First-principles data

Calculations on Ag2Cu2Al in R3m with GGA-PBE (remark: doubtful: it includes the strain energy of another functional's geometry) yield a ΔEf of 0.05 eV/atom. With PBE+D3(BJ), we obtain for a sheet of Sn2GeSe6 (remark: doubtful: it includes the strain energy of another functional's geometry) a ΔEf of -0.20 eV/atom. With PET-MAD-S 1.6 (machine-learned potential), we obtain for Ti4VN5 in Immm a ΔEf of -1.84 eV/atom. Calculations on hafnium dioxide (HfO2) in C2/m with GGA-PBE yield a ΔEf of -3.53 eV/atom. When HfO2 (phase not stated) is measured, the formation enthalpy is -3.924 eV/atom (298 K).